DFT results

formula, symmetry, method, misfit strain for the best symmetry-preserving match to Si(001) [%], misfit strain ε on Si(001) (optimal simple match with symmetry preserved) [%], lattice mismatch strain with Si(001) at the best simple match [%]
cubic lead yttrium oxide Pb2Y2O7, "Fd-3m, no. 227", r2SCAN, 2.1, 2.1, 2.1